Cu3Sn (space group P63/mmc), (0001) surface, 8.6 Å film; PBE; mean nearest-neighbor separation 2.641 Å; distance between the top and bottom atomic planes of the slab 6.839 Å; smallest interatomic separation 2.585 Å
trigonal MgBeO2 (space group P3m1), (11-20) facet, 7.5 Å film; PBEsol; mean nearest-neighbor separation 1.675 Å; distance between the top and bottom atomic planes of the slab 6.289 Å; smallest interatomic separation 1.538 Å
rhombohedral calcium subnitride (space group R-3m), (11-20) facet, 5.3 Å film; PBEsol; mean nearest-neighbor separation 2.229 Å; distance between the top and bottom atomic planes of the slab 3.472 Å; smallest interatomic separation 2.176 Å
rhombohedral TlGaPAs (space group R3m), (11-20) facet, 6.2 Å film; PBEsol; mean nearest-neighbor separation 2.421 Å; distance between the top and bottom atomic planes of the slab 4.708 Å; smallest interatomic separation 2.311 Å
tetragonal AlB2N3 (space group I-4m2), (100) facet, 6.8 Å film; PBEsol; mean nearest-neighbor separation 1.590 Å; distance between the top and bottom atomic planes of the slab 5.582 Å; smallest interatomic separation 1.500 Å
trigonal In2GaP2As (space group P3m1), (11-20) facet, 4.1 Å film; PBEsol; mean nearest-neighbor separation 2.416 Å; distance between the top and bottom atomic planes of the slab 2.867 Å; smallest interatomic separation 2.289 Å
RhPb2 (space group I4/mcm), (101) surface, 4.4 Å film; r2SCAN; mean nearest-neighbor separation 2.746 Å; distance between the top and bottom atomic planes of the slab 3.089 Å; smallest interatomic separation 2.729 Å
MgZnO2 (space group Pmmn), (010) surface, 8.5 Å film; PBEsol; mean nearest-neighbor separation 2.102 Å; distance between the top and bottom atomic planes of the slab 6.449 Å; smallest interatomic separation 2.074 Å
rhombohedral InAlO3 (space group R3c), (11-20) facet, 5.2 Å film; PBE; mean nearest-neighbor separation 1.931 Å; distance between the top and bottom atomic planes of the slab 4.380 Å; smallest interatomic separation 1.847 Å
tetragonal Ti2NbN3 (space group I4/mmm), (001) facet, 6.4 Å film; PBEsol; mean nearest-neighbor separation 2.076 Å; distance between the top and bottom atomic planes of the slab 4.471 Å; smallest interatomic separation 2.005 Å
HfO2 (space group P42/nmc), (100) surface, 9.0 Å film; PBE (remark: doubtful); mean nearest-neighbor separation 2.071 Å; smallest interatomic separation 2.019 Å
tetragonal ZrNi4As2 (space group P42/mnm), (001) facet, 3.7 Å film; PBEsol; mean nearest-neighbor separation 2.374 Å; distance between the top and bottom atomic planes of the slab 2.539 Å; smallest interatomic separation 2.333 Å
trigonal ZrSSe (space group P-3m1), free-standing 2D crystal, 4 layers; PBE+D3(BJ); mean nearest-neighbor separation 2.612 Å; thickness between the outermost atoms 21.46 Å; mean interlayer d-spacing 6.040 Å
orthorhombic Ru3Co (space group Imm2), (100) facet, 8.0 Å film; PBEsol; mean nearest-neighbor separation 2.476 Å; distance between the top and bottom atomic planes of the slab 6.473 Å; smallest interatomic separation 2.438 Å
hcp Sc (space group P63/mmc), (0001) surface, 20.3 Å film; PBEsol; mean nearest-neighbor separation 3.137 Å; distance between the top and bottom atomic planes of the slab 17.66 Å; smallest interatomic separation 3.109 Å
monoclinic RuIr5 (space group C2/m), (100) facet, 4.4 Å film; LDA; mean nearest-neighbor separation 2.591 Å; distance between the top and bottom atomic planes of the slab 2.112 Å; smallest interatomic separation 2.573 Å
orthorhombic NiIrSi2 (space group Pmn21), (100) facet, 5.2 Å film; r2SCAN; mean nearest-neighbor separation 2.288 Å; distance between the top and bottom atomic planes of the slab 3.390 Å; smallest interatomic separation 2.243 Å
monoclinic diarsenic triselenide (space group C2/m), free-standing 2D crystal, 2 layers; PBE+D3(BJ); mean nearest-neighbor separation 2.529 Å; thickness between the outermost atoms 12.44 Å; mean interlayer d-spacing 6.621 Å
orthorhombic ordered Cd0.5Zn0.5O (space group Pmc21), (010) facet, 6.0 Å film; PBEsol; mean nearest-neighbor separation 1.964 Å; distance between the top and bottom atomic planes of the slab 4.204 Å; smallest interatomic separation 1.883 Å
orthorhombic WTiO4 (space group Cmmm), (100) facet, 13.3 Å film; PBEsol; mean nearest-neighbor separation 1.909 Å; distance between the top and bottom atomic planes of the slab 12.85 Å; smallest interatomic separation 1.794 Å
rhombohedral ZrNb3C4 (space group R-3m), (11-20) facet, 6.4 Å film; PBEsol; mean nearest-neighbor separation 2.121 Å; distance between the top and bottom atomic planes of the slab 4.759 Å; smallest interatomic separation 2.061 Å
Mo2SSe3 (space group Cm), sheet, 2 layers; PBE+D3(BJ); mean nearest-neighbor separation 2.464 Å; thickness between the outermost atoms 9.714 Å; mean interlayer d-spacing 6.310 Å
hcp elemental thallium, (11-20) facet, 8.6 Å film; PBEsol; mean nearest-neighbor separation 3.273 Å; distance between the top and bottom atomic planes of the slab 6.464 Å; smallest interatomic separation 3.232 Å
rhombohedral Cr2F3Cl3 (space group R3), free-standing 2D crystal, 2 layers; rev-vdW-DF2; mean nearest-neighbor separation 2.101 Å; thickness between the outermost atoms 7.564 Å; mean interlayer d-spacing 5.208 Å
alpha-LiSiNO, (100) facet, 7.8 Å film; PBEsol; mean nearest-neighbor separation 1.689 Å; distance between the top and bottom atomic planes of the slab 6.232 Å; smallest interatomic separation 1.580 Å
trigonal Ga2AlP2As (space group P3m1), (11-20) facet, 7.9 Å film; PBE; mean nearest-neighbor separation 2.374 Å; distance between the top and bottom atomic planes of the slab 6.660 Å; smallest interatomic separation 2.338 Å
Bi6Se2STe6, free-standing 2D crystal; PBEsol; mean nearest-neighbor separation 3.023 Å; thickness between the outermost atoms 7.139 Å; a-axis lattice constant 7.360 Å; mean separation ⟨d⟩ between selenium and its 6 closest neighbors 3.058 Å; mean separation ⟨d⟩ between sulfur and its 6 closest neighbors 3.014 Å
rhombohedral RhPd (space group R-3m), (10-11) facet, 7.0 Å film; PBEsol; mean nearest-neighbor separation 2.617 Å; distance between the top and bottom atomic planes of the slab 6.294 Å; smallest interatomic separation 2.571 Å
rhombohedral VNiF (space group R3m), (11-20) facet, 5.2 Å film; PBE; mean nearest-neighbor separation 2.093 Å; distance between the top and bottom atomic planes of the slab 4.387 Å; smallest interatomic separation 1.949 Å
double perovskite LiLa2TaO6, (010) facet, 8.6 Å film; PBEsol; mean nearest-neighbor separation 2.019 Å; distance between the top and bottom atomic planes of the slab 7.768 Å; smallest interatomic separation 1.860 Å
2H-copper scandium oxide, (11-20) facet, 4.9 Å film; PBE; mean nearest-neighbor separation 1.894 Å; distance between the top and bottom atomic planes of the slab 3.118 Å; smallest interatomic separation 1.840 Å
monoclinic antimony orthophosphate (space group P21/m), free-standing 2D crystal, 2 layers; r2SCAN+D3(BJ); mean nearest-neighbor separation 1.609 Å; thickness between the outermost atoms 8.302 Å; mean interlayer d-spacing 5.120 Å